DFT results

When interstitial H in cubic BaZrO3 in Pm-3m is calculated with DD-RSH-CAM, the trap level E_t − E_v (+/-) is 4.84 eV and the trap depth E_c − E_t (+/-) is 0.97 eV.

When a vacancy on the sulfur sublattice in tetragonal ordered BeSe0.5S0.5 in I-42d is calculated with DD-RSH-CAM (remark: further charges may be stable), the trap level E_t − E_v (2+/+) is 2.32 eV, the trap depth E_c − E_t (2+/+) is 1.90 eV, the trap level E_t − E_v (+/0) is 2.38 eV and the trap depth E_c − E_t (+/0) is 1.84 eV.

We ran HSE06 on interstitial zinc in tungstenite (tungsten disulfide) in P6_3/mmc (remark: further charges may be stable) and found that its trap level E_t − E_v (2+/+) is 0.59 eV, its trap depth E_c − E_t (2+/+) is 1.00 eV, its trap level E_t − E_v (+/0) is 0.97 eV and its trap depth E_c − E_t (+/0) is 0.61 eV.

When antimony-site silicon in trigonal PdLaSbO6 in P312 is calculated with HSE06, the trap level E_t − E_v (0/-) is 1.05 eV and the trap depth E_c − E_t (0/-) is 2.50 eV.

We ran r²SCAN with HSE06 band edges on interstitial H in Al2AsP in P-4m2 and found that its trap level E_t − E_v (+/-) is 1.17 eV and its trap depth E_c − E_t (+/-) is 0.75 eV.

When a vacancy on the oxygen sublattice in orthorhombic VCa2O4Cl in Pbcm (site 8e at 0.46 0.23 0.62) is calculated with DD-RSH-CAM (remark: further charges may be stable), the trap level E_t − E_v (2+/+) is 2.73 eV, the trap depth E_c − E_t (2+/+) is 4.07 eV, the trap level E_t − E_v (+/0) is 4.39 eV and the trap depth E_c − E_t (+/0) is 2.41 eV.

We ran r²SCAN with HSE06 band edges on a vacancy on the calcium sublattice in beta-calcium tetraborate and found that its trap level E_t − E_v (-/2-) is 2.15 eV and its trap depth E_c − E_t (-/2-) is 6.43 eV.

We ran HSE06 on Mg on Y's site in fergusonite YNbO4 in C2/c and found that its trap level E_t − E_v (3+/2+) is 0.41 eV and its trap depth E_c − E_t (3+/2+) is 4.83 eV.

We ran r²SCAN with HSE06 band edges on barium-site potassium in witherite (barium carbonate) in Pnma (remark: further charges may be stable) and found that its trap level E_t − E_v (0/-) is 1.60 eV and its trap depth E_c − E_t (0/-) is 4.68 eV.

When interstitial Te in CaTe2O5 in P21/c is calculated with HSE06, the trap level E_t − E_v (4+/2+) is 1.40 eV, the trap depth E_c − E_t (4+/2+) is 3.32 eV, the trap level E_t − E_v (2+/0) is 2.22 eV, the trap depth E_c − E_t (2+/0) is 2.49 eV, the trap level E_t − E_v (0/-) is 2.71 eV and the trap depth E_c − E_t (0/-) is 2.01 eV.

When N on O's site in YP5O14 in C2/c (site 8f at 0.24 0.24 0.64) is calculated with r²SCAN with HSE06 band edges (remark: further charges may be stable), the trap level E_t − E_v (0/-) is 2.18 eV and the trap depth E_c − E_t (0/-) is 5.32 eV.

We ran HSE06 on a vacancy on the oxygen sublattice in trigonal ordered Mg0.125Cd0.875O in P3m1 (site 1b at 1/3 2/3 0.89) (remark: further charges may be stable) and found that its trap level E_t − E_v (2+/0) is 1.10 eV and its trap depth E_c − E_t (2+/0) is 0.36 eV.

We ran HSE06 on barium-site potassium in monoclinic barium orthogermanate in P2_1/c (site 4e at 0.32 0.66 0.58) and found that its trap level E_t − E_v (+/0) is 0.62 eV, its trap depth E_c − E_t (+/0) is 5.21 eV, its trap level E_t − E_v (0/-) is 0.88 eV and its trap depth E_c − E_t (0/-) is 4.94 eV.

We ran HSE06 on N on O's site in Li2Mg2(SO4)3 in Pbcn (site 8d at 0.18 0.17 0.74) and found that its trap level E_t − E_v (+/0) is 0.92 eV, its trap depth E_c − E_t (+/0) is 6.85 eV, its trap level E_t − E_v (0/-) is 3.03 eV and its trap depth E_c − E_t (0/-) is 4.74 eV.

When a vacancy on the magnesium sublattice in orthorhombic ordered Mg0.5Zn0.5Se in Pna2_1 is calculated with HSE06, the trap level E_t − E_v (-/2-) is 1.21 eV and the trap depth E_c − E_t (-/2-) is 1.92 eV.

When a vacancy on the lead sublattice in galena (lead sulfide) is calculated with r²SCAN+rVV10 with HSE06 band edges, the trap level E_t − E_v (0/-) is 0.00 eV, the trap depth E_c − E_t (0/-) is 0.80 eV, the trap level E_t − E_v (-/2-) is 0.00 eV and the trap depth E_c − E_t (-/2-) is 0.80 eV.

When scandium-site zirconium in monoclinic YSc5N6 (yttrium scandium nitride) in C2/m (site 4h at 0 0.17 0.5) is calculated with DD-RSH-CAM (remark: further charges may be stable), the trap level E_t − E_v (+/0) is 0.97 eV and the trap depth E_c − E_t (+/0) is 0.00 eV.

When a vacancy on the lutetium sublattice in triclinic lutetium pyrogermanate in P-1 (site 2i at 0.23 0.45 0.24) is calculated with HSE06 (remark: further charges may be stable), the trap level E_t − E_v (0/-) is 1.59 eV, the trap depth E_c − E_t (0/-) is 3.71 eV, the trap level E_t − E_v (-/2-) is 1.74 eV, the trap depth E_c − E_t (-/2-) is 3.56 eV, the trap level E_t − E_v (2-/3-) is 2.02 eV and the trap depth E_c − E_t (2-/3-) is 3.28 eV.

We ran r²SCAN+rVV10 with HSE06 band edges on bismuth-site tin in monoclinic LaBi3Se6 (lanthanum bismuth selenide) in P2_1/m (site 2e at 0.6 0.25 0.15) and found that its trap level E_t − E_v (+/0) is 0.59 eV, its trap depth E_c − E_t (+/0) is 0.98 eV, its trap level E_t − E_v (0/-) is 0.64 eV and its trap depth E_c − E_t (0/-) is 0.94 eV.

We ran HSE06 on Li on Ca's site in CaZrSi2O7 in C2 (remark: further charges may be stable) and found that its trap level E_t − E_v (0/-) is 0.75 eV and its trap depth E_c − E_t (0/-) is 5.84 eV.

When V on Mg's site in Mg2CdZnO4 in I-42m is calculated with HSE06 (remark: further charges may be stable), the trap level E_t − E_v (3+/2+) is 0.59 eV, the trap depth E_c − E_t (3+/2+) is 2.39 eV, the trap level E_t − E_v (2+/+) is 1.68 eV and the trap depth E_c − E_t (2+/+) is 1.31 eV.

When tellurium on the bismuth site in rhombohedral BiSbTe3 in R3m is calculated with HSE06, the trap level E_t − E_v (+/-) is 0.34 eV and the trap depth E_c − E_t (+/-) is 0.30 eV.

We ran r²SCAN with HSE06 band edges on magnesium-site neodymium in inverse spinel magnesium orthostannate in Imma (site 4e at 0 0.25 0.64) (remark: 4f levels left out) and found that its trap level E_t − E_v (+/0) is 4.41 eV and its trap depth E_c − E_t (+/0) is 0.07 eV.

We ran HSE06 on calcium-site lithium in monoclinic CaTa2O21P6 in C2/m (remark: further charges may be stable) and found that its trap level E_t − E_v (0/-) is 1.10 eV and its trap depth E_c − E_t (0/-) is 3.72 eV.

When oxygen-site chlorine in monoclinic barium tungstate in P2_1/c (site 4e at 0.14 0.75 0.71) is calculated with r²SCAN with HSE06 band edges (remark: further charges may be stable), the trap level E_t − E_v (+/0) is 3.86 eV and the trap depth E_c − E_t (+/0) is 1.28 eV.

When a vacancy on the oxygen sublattice in monoclinic Ba3Bi2P4O16 in C2/c (site 8f at 0.07 0.32 0.4) is calculated with HSE06, the trap level E_t − E_v (2+/0) is 3.20 eV and the trap depth E_c − E_t (2+/0) is 2.34 eV.

We ran r²SCAN with HSE06 band edges on silicon-site phosphorus in wurtz-stannite ZnAg2SiS4 and found that its trap level E_t − E_v (+/-) is 1.74 eV and its trap depth E_c − E_t (+/-) is 0.80 eV.

We ran r²SCAN+rVV10 with HSE06 band edges on selenium on the silicon site in tetragonal CdAg2SiSe4 in I-42m (remark: further charges may be stable) and found that its trap level E_t − E_v (0/-) is 1.22 eV, its trap depth E_c − E_t (0/-) is 0.18 eV, its trap level E_t − E_v (-/2-) is 1.33 eV and its trap depth E_c − E_t (-/2-) is 0.07 eV.

When Y on Bi's site in YBiO4 in P2/c is calculated with r²SCAN with HSE06 band edges (remark: further charges may be stable), the trap level E_t − E_v (0/2-) is 1.23 eV and the trap depth E_c − E_t (0/2-) is 0.93 eV.

When selenium-site phosphorus in 2H-tungsten diselenide in P6_3/mmc is calculated with HSE06, the trap level E_t − E_v (0/-) is 0.15 eV and the trap depth E_c − E_t (0/-) is 1.30 eV.

When selenium-site nitrogen in tetragonal Ag2InGaSe4 (silver indium gallium selenide) in I-4 is calculated with DD-RSH-CAM, the trap level E_t − E_v (0/-) is 0.46 eV and the trap depth E_c − E_t (0/-) is 1.14 eV.

When a vacancy on the fluorine sublattice in cubic ordered Ba0.25Sr0.75F2 in Pm-3m is calculated with HSE06, the trap level E_t − E_v (+/0) is 7.02 eV, the trap depth E_c − E_t (+/0) is 1.60 eV, the trap level E_t − E_v (0/-) is 8.27 eV and the trap depth E_c − E_t (0/-) is 0.35 eV.